lone W adatom on the Ge-alloyed Ta(110) surface, with Ge in 25% of top-layer sites by r²SCAN+rVV10 (remark: this method missed its lab check on metal adatoms; the adatom is metastable, as it's lower once it enters or rearranges the surface; the clean slab's structure differs between functionals; the added element's arrangement is assumed) → adsorption energy from the free atom (negative if bound) -6.531 eV
a single Ag adatom on bare anatase TiO2(101) by HSE06+D3(BJ)//r²SCAN+rVV10 (remark: the same calculation in r2SCAN+rVV10 missed its lab check on metal adatoms; the program warned about an electronic state) → adsorption energy from the free atom (negative if bound) -0.910 eV
individual W adatom on Pt(111) in the presence of 0.25 ML of coadsorbed S by RPBE (remark: the same calculation in r2SCAN+rVV10 missed its lab check on metal adatoms; the added element's arrangement is assumed) → adsorption energy from the free atom (negative if bound) -6.206 eV
isolated Ag adatom on Cu(110) by r²SCAN+rVV10 (remark: this method missed its lab check on metal adatoms) → adsorption energy from the free atom (negative if bound) -3.085 eV
single Zn adatom on fully H-passivated 4H-SiC(0001), one H on every outermost Si atom by rev-vdW-DF2 (remark: the same calculation in r2SCAN+rVV10 missed its lab check on metal adatoms) → adsorption energy from the free atom (negative if bound) -0.098 eV
isolated Zn adatom on the clean (001) surface of tetragonal β-Mo2N-type W2N by r²SCAN+rVV10 (remark: this method missed its lab check on metal adatoms; the slab's magnetism may be an artefact; the surface is metastable, as it has a lower form) → adsorption energy from the free atom (negative if bound) -2.108 eV
Co adatom on pseudomorphic 2 ML Cu/Ir(111) by DFT-PBEsol (remark: the same calculation in r2SCAN+rVV10 missed its lab check on metal adatoms; the added element's arrangement is assumed) → adsorption energy from the free atom (negative if bound) -3.508 eV
a single Ag adatom on monolayer WS2 by DFT-PBEsol (remark: the same calculation in r2SCAN+rVV10 missed its lab check on metal adatoms) → adsorption energy from the free atom (negative if bound) -0.674 eV
single adatom of Ni on a one-layer-thick MoSe2 sheet by r²SCAN+rVV10 (remark: this method missed its lab check on metal adatoms) → adsorption energy from the free atom (negative if bound) -2.840 eV
a single Ga adatom on monolayer 1T-HfS2 by DFT-PBEsol (remark: the same calculation in r2SCAN+rVV10 missed its lab check on metal adatoms) → adsorption energy from the free atom (negative if bound) -2.626 eV
a single Mn adatom on Au(111) by RPBE (remark: the same calculation in r2SCAN+rVV10 missed its lab check on metal adatoms) → adsorption energy from the free atom (negative if bound) -2.164 eV
isolated Pt(ads) on biaxially strained Ag(111) (ε = −1.5%, compressive) by RPBE (remark: the same calculation in r2SCAN+rVV10 missed its lab check on metal adatoms) → adsorption energy from the free atom (negative if bound) -3.145 eV
isolated Au adatom on Hf(0001) by RPBE (remark: the same calculation in r2SCAN+rVV10 missed its lab check on metal adatoms; the slab's magnetism may be an artefact) → adsorption energy from the free atom (negative if bound) -3.906 eV
individual chromium atom adsorbed on TiN(111) with a full oxygen adlayer continuing the nitrogen sublattice by RPBE (remark: the same calculation in r2SCAN+rVV10 missed its lab check on metal adatoms; an idealized termination) → adsorption energy from the free atom (negative if bound) -1.821 eV
a single Ni adatom on Al(111) under 3% of biaxial compression by DFT-PBEsol (remark: the same calculation in r2SCAN+rVV10 missed its lab check on metal adatoms) → adsorption energy from the free atom (negative if bound) -4.535 eV
isolated tungsten adatom on the (110) surface of molybdenum subjected to 1.5% tensile biaxial strain by RPBE (remark: the same calculation in r2SCAN+rVV10 missed its lab check on metal adatoms) → adsorption energy from the free atom (negative if bound) -6.122 eV